[r²SCAN] NbPt3 (space group P21/m): shortest distance from Nb to its first shell of neighbours = 2.732 Å, longest distance from Nb to its first shell of neighbours = 2.860 Å
[r2SCAN+D3(BJ)] monoclinic platinum niobium sulfide PtNb2S6 (space group No. 12): shortest distance from Nb to its first shell of neighbours = 2.476 Å, longest distance from Nb to its first shell of neighbours = 2.607 Å